With r²SCAN, we obtain for Ca2Pd3ZnAl4 (space group P-4m2) a volume of 19.0 Å³/atom. Calculations on CeIr3Si2 (space group Imma) with r²SCAN yield an orbital-resolved DOS at EF for Ce 5d (eV⁻¹ per Ce atom) of 0.21, an orbital-resolved DOS at EF for Ce 4f (eV⁻¹ per Ce atom) of 2.14, an orbital-resolved DOS at EF for Ir 5d (eV⁻¹ per Ir atom) of 0.15 and an orbital-resolved DOS at EF for Si 3p (eV⁻¹ per Si atom) of 0.075.